Calculations on a neutral N vacancy (next to 2 Ge, 1 Hf and 1 Si) in HfGe3Si2N8 [R3m] (28-atom cell) with r2SCAN yield a calculated widest gap near the Fermi level of 0.656 eV and a calculated gap between filled and empty levels of 0.000 eV. Calculations on the neutral $\mathrm{V_{O}}$ defect (site 3 of 7) in BaCrO$_7$P$_2$ [P$\bar{1}$] (supercell of 44 atoms) with HSE06 yield a calculated widest gap near the Fermi level of 4.096 eV, a calculated gap between filled and empty levels of 4.096 eV, a net spin moment of the cell of 16 μB and a largest spin moment on one atom of 3.346 μB. Calculations on the neutral $\mathrm{V_{Cr}}$ defect in inverse trirutile Cr$_2$O$_6$W (supercell of 36 atoms) with r2SCAN (remark: not the ground state) yield a calculated widest gap near the Fermi level of 0.435 eV and a calculated gap between filled and empty levels of 0.000 eV. Calculations on a neutral Ba vacancy in BaMgS2O8 [R-3] (48-atom cell) with HSE06 yield a calculated widest gap near the Fermi level of 7.565 eV, a calculated gap between filled and empty levels of 0.054 eV, a net spin moment of the cell of 2 μB and a largest spin moment on one atom of 0.124 μB. With HSE06, we obtain for the neutral $\mathrm{V_{Ni}}$ defect in F$_5$NiSc [C2/c] (supercell of 28 atoms) (remark: not the ground state; doubtful: the run may have ended in a false, metastable or unconverged electronic or spin state) a calculated widest gap near the Fermi level of 2.626 eV, a calculated gap between filled and empty levels of 1.304 eV, a net spin moment of the cell of 4 μB and a largest spin moment on one atom of 1.757 μB. Calculations on GeS$_2$ [P4$_2$/nmc] with r2SCAN+rVV10 yield a calculated widest gap near the Fermi level of 1.540 eV and a calculated gap between filled and empty levels of 1.540 eV. When GeS2 (phase not stated) is measured, the band gap is 3.4 eV. Calculations on Nb2Rh2InSb [I-42d] with HSE06 yield a calculated widest gap near the Fermi level of 0.876 eV and a calculated gap between filled and empty levels of 0.876 eV. Calculations on the neutral $\mathrm{V_{Pt}}$ defect in BrCl$_5$PtTl$_2$ [I4mm] (supercell of 36 atoms) with DD-r2SCANH yield a calculated widest gap near the Fermi level of 3.459 eV and a calculated gap between filled and empty levels of 3.459 eV. With HSEsol, we obtain for a sheet of Mo$_3$S$_5$Te a calculated widest gap near the Fermi level of 2.313 eV and a calculated gap between filled and empty levels of 2.313 eV. Calculations on the $\mathrm{Li_{B}}$ defect (6-fold site) in alpha-B [R$\bar{3}$m] (1-in-48 replacement) with LDA yield a calculated widest gap near the Fermi level of 0.325 eV and a calculated gap between filled and empty levels of 0.325 eV. In the lab, undoped B (phase not stated) shows a band gap of 1.55 eV (298 K). Calculations on CrCsSe$_2$ [R$\bar{3}$m] with RS-DDH yield a calculated widest gap near the Fermi level of 1.670 eV, a calculated gap between filled and empty levels of 1.670 eV and a largest spin moment on one atom of 3.219 μB. With r2SCAN+D3(BJ), we obtain for the neutral $\mathrm{V_{S}}$ defect (site 1 of 3) in a sheet of Pt$_2$S$_3$Se (supercell of 36 atoms) a calculated widest gap near the Fermi level of 0.810 eV and a calculated gap between filled and empty levels of 0.810 eV.